Compound, Symmetry, Theory, Result
Zr4FePt, I422, r2SCAN, average iron spin moment with its induced spin polarisation included 2.21 μB
Sr6Cr2RuO12, P-1, r2SCAN, average chromium spin moment with its induced spin polarisation included 2.35 μB; average ruthenium spin moment with its induced spin polarisation included 2.69 μB
Rb2ReF7, C2/c, r2SCAN, average rhenium spin moment with its induced spin polarisation included 2 μB
K3CuCl5, "I422, #97", r2SCAN+U+rVV10, average copper spin moment with its induced spin polarisation included 1 μB
MnPaReO6, "P-31c, #163", r2SCAN, average manganese spin moment with its induced spin polarisation included 4.73 μB; average rhenium spin moment with its induced spin polarisation included 1.73 μB
Li2MnV(PO4)2F2, "P-1, #2", r2SCAN+U, average manganese spin moment with its induced spin polarisation included 4 μB; average vanadium spin moment with its induced spin polarisation included 2 μB
SrNi(SO4)2, "R-3, #148", r2SCAN+U, average nickel spin moment with its induced spin polarisation included 2 μB
Rb2KCrH6, "Fm-3m, #225", r2SCAN, average chromium spin moment with its induced spin polarisation included 3 μB
LiHgPd2F8, "C2/m, #12", r2SCAN, average palladium spin moment with its induced spin polarisation included 0.50 μB
ZnSc2VO6, "P1, #1", r2SCAN+U, average vanadium spin moment with its induced spin polarisation included 1 μB
Zr6MnAg, "I4/mmm, #139", r2SCAN, average manganese spin moment with its induced spin polarisation included 2.48 μB
CoMnWO6, "P-31c, #163", r2SCAN, average cobalt spin moment with its induced spin polarisation included 2.94 μB; average manganese spin moment with its induced spin polarisation included 2.93 μB
C16H20Gd2O20S2, P-1, r2SCAN+rVV10, average gadolinium spin moment with its induced spin polarisation included 7 μB
C10H10Br4MnN2, "C2/c, #15", r2SCAN+rVV10, average manganese spin moment with its induced spin polarisation included 5 μB
AgMgCrF6, "P-31c, #163", r2SCAN+U, average chromium spin moment with its induced spin polarisation included 3 μB
BaPdCr2O8, "P-3, #147", r2SCAN, average palladium spin moment with its induced spin polarisation included 2 μB
Y8RuZn2, "C2/m, #12", r2SCAN, average ruthenium spin moment with its induced spin polarisation included 0.03 μB
Fe2TiSn, "P4/mmm, #123", r2SCAN, average iron spin moment with its induced spin polarisation included 2.12 μB
CaScIrO6, P-31c, r2SCAN, average iridium spin moment with its induced spin polarisation included 1.97 μB
ScTiAu4, "P4/mmm, #123", r2SCAN, average titanium spin moment with its induced spin polarisation included 0.61 μB
ScSnMoO6, P42nm, r2SCAN+U, average molybdenum spin moment with its induced spin polarisation included 1 μB
CaMnFeF6, "P4_2nm, #102", r2SCAN+U, average manganese spin moment with its induced spin polarisation included 5 μB; average iron spin moment with its induced spin polarisation included 4 μB
orthorhombic LuFeO3, -, r2SCAN, average iron spin moment with its induced spin polarisation included 4.73 μB
Rb3AgCo2Cl8, "P-3m1, #164", r2SCAN+U+rVV10, average cobalt spin moment with its induced spin polarisation included 3 μB